Computed values

1. tetragonal Ge1 Mo5 Si4 (P4/mmm): r²SCAN computed energy band gap 0.0 eV
2. orthorhombic scandium oxychloride (Pmmn): SG4 computed energy band gap 4.2 eV
3. monoclinic Mg1 S6 Sr5 (C2/m), -2.4% [010] uniaxial strain: DD-r²SCANH computed energy band gap 4.2 eV
4. orthorhombic zinc metasilicate (Amm2), using the ZnGeO$_{3}$ cell parameters: GW (G0W0 from r²SCAN) computed energy band gap 5.5 eV